- Sc5GeSe5 (space group C2/m): DFT-r2SCAN average distance from Se to its 4 nearest neighbors 2.725 Å
- V-Cr compound VCr (space group No. 227), (111) face, 13.3 Å slab: DFT-r2SCAN WF 4.06 eV